[r2SCAN+U shifted to the HSE06 gap] CrVO3 [P1]: computed offset of the absorption onset above the band gap = 0.01 eV, E_onset (direct absorption, α = 10/μm) = 2.90 eV, linear absorption coefficient (direct transitions, 589 nm) = 0.00 per μm, ideal solar cell efficiency for a 0.5 μm thick absorber with direct absorption only = 17.8 %
[r2SCAN+rVV10 shifted to the HSE06 gap] Na2NpSe3 [C2/m]: computed offset of the absorption onset above the band gap = 0.11 eV, E_onset (direct absorption, α = 10/μm) = 2.88 eV, linear absorption coefficient (direct transitions, 589 nm) = 0.00 per μm, ideal solar cell efficiency for a 0.5 μm thick absorber with direct absorption only = 15.0 %
[r2SCAN+U shifted to the HSE06 gap] NiCo3O8 [Cmc21]: computed offset of the absorption onset above the band gap = 0.15 eV, E_onset (direct absorption, α = 10/μm) = 2.20 eV, linear absorption coefficient (direct transitions, 589 nm) = 4.1 per μm, ideal solar cell efficiency for a 0.5 μm thick absorber with direct absorption only = 20.6 %
[r2SCAN+U shifted to the HSE06 gap] Sm5V2O12 [C2/m] (remark: 4f levels left out): computed offset of the absorption onset above the band gap = 0.15 eV, E_onset (direct absorption, α = 10/μm) = 1.73 eV, linear absorption coefficient (direct transitions, 589 nm) = 0.00 per μm, ideal solar cell efficiency for a 0.5 μm thick absorber with direct absorption only = 13.0 %
[r2SCAN+rVV10 shifted to the HSE06 gap] Ag4IBrCl2 [I-4]: computed offset of the absorption onset above the band gap = 0.03 eV, E_onset (direct absorption, α = 10/μm) = 4.38 eV, linear absorption coefficient (direct transitions, 589 nm) = 0.00 per μm, ideal solar cell efficiency for a 0.5 μm thick absorber with direct absorption only = 11.8 %
[r2SCAN shifted to the HSE06 gap] Y4N2Se2S [C2/m]: computed offset of the absorption onset above the band gap = 0.68 eV, E_onset (direct absorption, α = 10/μm) = 3.68 eV, linear absorption coefficient (direct transitions, 589 nm) = 0.00 per μm, ideal solar cell efficiency for a 0.5 μm thick absorber with direct absorption only = 5.5 %
[r2SCAN+U+rVV10 shifted to the HSE06 gap] BaMoCl6 [R-3]: computed offset of the absorption onset above the band gap = 0.35 eV, E_onset (direct absorption, α = 10/μm) = 2.56 eV, linear absorption coefficient (direct transitions, 589 nm) = 0.30 per μm, ideal solar cell efficiency for a 0.5 μm thick absorber with direct absorption only = 19.8 %
[r2SCAN+rVV10 shifted to the HSE06 gap] Ba5Ga4Te4S7 [Imm2]: computed offset of the absorption onset above the band gap = 0.36 eV, E_onset (direct absorption, α = 10/μm) = 3.26 eV, linear absorption coefficient (direct transitions, 589 nm) = 0.21 per μm, ideal solar cell efficiency for a 0.5 μm thick absorber with direct absorption only = 15.4 %
[r2SCAN+U+rVV10 shifted to the HSE06 gap] KIn2TiCl6 [P-1]: computed offset of the absorption onset above the band gap = 0.26 eV, E_onset (direct absorption, α = 10/μm) = 3.56 eV, linear absorption coefficient (direct transitions, 589 nm) = 0.00 per μm, ideal solar cell efficiency for a 0.5 μm thick absorber with direct absorption only = 4.7 %
[r2SCAN+rVV10 shifted to the HSE06 gap] BiPoBr [P3m1]: computed offset of the absorption onset above the band gap = 0.34 eV, E_onset (direct absorption, α = 10/μm) = 2.03 eV, linear absorption coefficient (direct transitions, 589 nm) = 12 per μm, ideal solar cell efficiency for a 0.5 μm thick absorber with direct absorption only = 25.4 %
[r2SCAN+U shifted to the HSE06 gap] CuMgCoO4 [Imma]: computed offset of the absorption onset above the band gap = 0.29 eV, E_onset (direct absorption, α = 10/μm) = 3.03 eV, linear absorption coefficient (direct transitions, 589 nm) = 0.00 per μm, ideal solar cell efficiency for a 0.5 μm thick absorber with direct absorption only = 9.7 %
[r2SCAN shifted to the HSE06 gap] AgInGeS3 [Cmcm]: computed offset of the absorption onset above the band gap = 0.14 eV, E_onset (direct absorption, α = 10/μm) = 2.62 eV, linear absorption coefficient (direct transitions, 589 nm) = 2.5 per μm, ideal solar cell efficiency for a 0.5 μm thick absorber with direct absorption only = 22.8 %
[r2SCAN+rVV10 shifted to the HSE06 gap] Cs2Sn2ICl5 [Amm2]: computed offset of the absorption onset above the band gap = 0.04 eV, E_onset (direct absorption, α = 10/μm) = 2.36 eV, linear absorption coefficient (direct transitions, 589 nm) = 6.6 per μm, ideal solar cell efficiency for a 0.5 μm thick absorber with direct absorption only = 29.4 %
[r2SCAN shifted to the HSE06 gap] Li4PTe [P-1]: computed offset of the absorption onset above the band gap = 0.09 eV, E_onset (direct absorption, α = 10/μm) = 2.60 eV, linear absorption coefficient (direct transitions, 589 nm) = 0.00 per μm, ideal solar cell efficiency for a 0.5 μm thick absorber with direct absorption only = 13.1 %
[r2SCAN shifted to the HSE06 gap] PuZnPO [R-3m]: computed offset of the absorption onset above the band gap = 0.03 eV, E_onset (direct absorption, α = 10/μm) = 1.61 eV, linear absorption coefficient (direct transitions, 589 nm) = 11 per μm, ideal solar cell efficiency for a 0.5 μm thick absorber with direct absorption only = 30.2 %
[r2SCAN+rVV10 shifted to the HSE06 gap] Al2P2Se6 [R3]: computed offset of the absorption onset above the band gap = 0.58 eV, E_onset (direct absorption, α = 10/μm) = 2.25 eV, linear absorption coefficient (direct transitions, 589 nm) = 5.7 per μm, ideal solar cell efficiency for a 0.5 μm thick absorber with direct absorption only = 16.6 %